Calculated properties

Crystal; System; Functional; Remark; Coating thickness t (highest atom of the surface before coating to highest atom of the monolayer, H ignored) [angstrom]
bare RuAl(110); ordered monolayer of the amine C4H11N (R-NH2 → RNH2*, R = butyl), 5.32 molecules per nm², 2 per cell; rev-vdW-DF2; "this kind of calculation missed its lab check; r2SCAN+rVV10's magnetism here may be an artefact"; 7.2